Formula	System	Functional	Remark	Bader charge on Rh in the ground state [e]	Bader charge on Rh in the core-hole state, including the charge of the hole [e]
clean Rh(111)	surface Rh atom (bonded to H and 9 Rh, and to Si of the adsorbate; 0.1 Å above the adsorbate-free surface's top heavy atom) beside reacted SiH2I2 (split into SiH (on Rh), H (on Rh) and 2 × I (on Rh)), coverage 1.01 × 10¹⁴ cm⁻²	r²SCAN on r²SCAN+rVV10 geometries	other products may be lower	-0.32	-0.36